DFT results

With r2SCAN+rVV10, we obtain for Ta(110) on Sc$_{2}$O$_{3}$(110), fit 2 a shortest distance across of 2.01 Å and an interface dipole of 2.93 eV.

Calculations on P-1 HfZrO4(110) [baddeleyite (110)] on P2/c LuTaO4(010) with r2SCAN+rVV10 yield a work of separation of 1.56 J/m², a shortest distance across of 2.12 Å and an interface dipole of -0.788 eV.

With r2SCAN+rVV10, we obtain for V(111) on SrMg$_{2}$N$_{2}$(0001) a shortest distance across of 1.91 Å and an interface dipole of 1.89 eV.

Calculations on Fd-3m ZnAl2S4(110) on Pn-3m Cu2O(110) with r2SCAN+rVV10 yield a work of separation of 1.08 J/m² and a shortest distance across of 1.78 Å.

With r2SCAN+rVV10, we obtain for ZnGa$_{2}$Se$_{4}$(100) on LaN(100) a work of separation of 0.459 J/m², a shortest distance across of 3.19 Å and an interface dipole of 2.30 eV.

Calculations on Ba$_{3}$Nb$_{2}$O$_{8}$(0001) on Cs$_{2}$O(0001) with r2SCAN+rVV10 yield a work of separation of 0.444 J/m², a shortest distance across of 2.49 Å and an interface dipole of 0.884 eV.

Calculations on R-3m NaYS2(0001) on Fm-3m CaS(100), fit 2 with r2SCAN+rVV10 with HSE06 band edges yield a valence offset (film less substrate) of 0.728 eV and a conduction offset (film less substrate) of 0.514 eV.

With r2SCAN+rVV10 with HSE06 band edges, we obtain for Fm-3m Ar(111) on P63/mmc InSe(0001) a valence offset (film less substrate) of -5.26 eV and a conduction offset (film less substrate) of 4.03 eV.

Calculations on the In$_{0.0625}$Al$_{0.0625}$Ga$_{0.875}$As/GaAs heterojunction, (001) orientation, at the in-plane lattice constant of GaAs with HSE06 + SOC yield an electron barrier from the first layer into the second of 0.0446 eV, a hole barrier from the first layer into the second of -0.00412 eV, a calculated first layer's gap of 1.26 eV and a calculated second layer's gap of 1.30 eV.

Calculations on the Ni(100)/MoSi$_{2}$N$_{4}$ monolayer contact with r2SCAN+rVV10 yield a unrelaxed work of separation of 0.847 J/m², a spacing of 2.12 Å, a work function of the contact of 5.07 eV and a change of vacuum level on adding the sheet of -1.59 eV.

Calculations on Ag/Re with DFT (r2SCAN) yield an interface energy of 1.59 J/m² and a work of separation of 2.07 J/m².

Calculations on the Pd(111)/X1 oxyorthosilicate-type La$_{2}$SiO$_{5}$(−101) interface with r2SCAN+rVV10 with HSE06 band edges yield an electron barrier of 3.44 eV.